Mo3WSeTe7, sheet, both in-plane lattice constants changed by +1.5% | DFT (PBE) (remark: doubtful) | work function φ: 3.79 eV
cobalt ditelluride (CoTe2), sheet | revPBE | work function φ: 4.79 eV